First-principles data

With DFT-r2SCAN, we obtain for one N atom replacing one O atom in a-InGaZnO4 (-1 charge state, nitride N coordinated by one Ga (1.96 Å) and three In (2.08, 2.12, 2.22 Å)) (remark: a learned potential made the glass) an ω_max of the defect (harmonic, host fixed) of 694 cm-1 and a Bader charge q_Bader of that N of -1.54 e.